DFT results

Task: estimate the LDA on r2SCAN+rVV10 geometries result for a free-standing (010) slab of nonpolar orthorhombic (Pbcn) Hf0.5Zr0.5O2 with 6 cation layers (indices defined for lattice constants 4.9, 5.7, 5.2 Å, hafnium and zirconium occupying alternate planes, double-sided adsorption with 1 H2O per side in a 26 Å² cell) (remark: not checked against measurements; it may have no barrier to the lower form; only metastable).
Answer: E − E_ref (ref.: bulk monoclinic P21/c with isolated H2O at 0 K) 335.8 meV per cation

Task: estimate the r2SCAN+rVV10 result for a vacuum-separated ZrO2 (011) slab containing 8 cation planes and constructed from the antipolar orthorhombic structure (space group Pbca) (hkl in the 10.1 × 5.3 × 5.1 Å cell setting, 6 H2O/74 Å² adsorbed on each face) (remark: not checked against measurements).
Answer: E − E_ref (ref.: bulk monoclinic P21/c with isolated H2O at 0 K) -8.6 meV per cation and total energy of the corresponding bulk phase relative to the bulk m-phase (P21/c) 21.0 meV per cation

Q: What does one-shot HSE06 on r2SCAN+rVV10 orbitals and geometries give for a substrate-free HfO2 film 5 cation layers thick, cut parallel to the (-111) plane of the monoclinic P21/c crystal (4 H2O(ads) per side per cell, cell area 44 Å²) (remark: not checked against measurements)?
A: The E − E_ref (ref.: bulk monoclinic P21/c with isolated H2O at 0 K) is -82.3 meV per cation.